Computed values

According to r2SCAN, NaScS2 (#166) has a shear modulus of 39 GPa and a Young's modulus of 95 GPa. At the r2SCAN level, Rh3IrBiSb3 (Pm) shows a shear modulus of 57 GPa and a Young's modulus of 150 GPa. According to r2SCAN, TaVBe4 (P-6m2) has a shear modulus of 135 GPa and a Young's modulus of 318 GPa. At the r2SCAN level, BaZnIn (P63/mmc) shows a shear modulus of 17 GPa and a Young's modulus of 42 GPa. According to r2SCAN, CuNi3O4 (Pm-3m) has a shear modulus of 87 GPa and a Young's modulus of 230 GPa. At the r2SCAN level, MnBeB (Cmcm) shows a shear modulus of 185 GPa and a Young's modulus of 437 GPa. According to r2SCAN, GaAl(BO3)2 (#5) has a shear modulus of 134 GPa and a Young's modulus of 334 GPa. At the r2SCAN level, Sc3TiCu2Si3 (#38) shows a shear modulus of 74 GPa and a Young's modulus of 182 GPa. At the r2SCAN+rVV10 level, UBr2Cl (#11) shows a shear modulus of 19 GPa and a Young's modulus of 49 GPa. According to r2SCAN, ZrNi3Be2 (#189) has a shear modulus of 51 GPa and a Young's modulus of 139 GPa. At the r2SCAN+rVV10 level, CsLuSnS4 (#4) shows a shear modulus of 13 GPa and a Young's modulus of 34 GPa. At the PBE level, MgIn3 (Pm-3m) shows a shear modulus of 10 GPa and a Young's modulus of 27 GPa. At the PBE level, sodium aluminum hydride (#2) shows a shear modulus of 2.9 GPa. At the r2SCAN level, cubic antiperovskite Sr3BiN shows a shear modulus of 40.2 GPa and a Young's modulus of 94 GPa. At the r2SCAN level, LiScSiO4 (Cmcm) shows a shear modulus of 83 GPa and a Young's modulus of 209 GPa. According to r2SCAN+rVV10, Mg6Bi2PN (Fm-3m) has a shear modulus of 43 GPa and a Young's modulus of 106 GPa. According to r2SCAN, AgO (P21/c) has a shear modulus of 20 GPa and a Young's modulus of 55 GPa. At the r2SCAN level, ScHf2NbCu2 (#123) shows a shear modulus of 40 GPa and a Young's modulus of 109 GPa. At the r2SCAN level, TiGa (#141) shows a shear modulus of 71 GPa and a Young's modulus of 179 GPa. According to r2SCAN+rVV10, CsAuThTe3 (#63) has a shear modulus of 15 GPa and a Young's modulus of 38 GPa. At the r2SCAN level, Ba2SrWO6 (#14) shows a shear modulus of 38.2 GPa and a Young's modulus of 103 GPa. According to r2SCAN, LiTi2Si2 (#127) has a shear modulus of 86 GPa and a Young's modulus of 205 GPa. According to r2SCAN, ScHfAl4 (F-43m) has a shear modulus of 97 GPa and a Young's modulus of 225 GPa. According to r2SCAN+rVV10, CsAu2Hg2 (#139) has a shear modulus of 12 GPa and a Young's modulus of 34 GPa.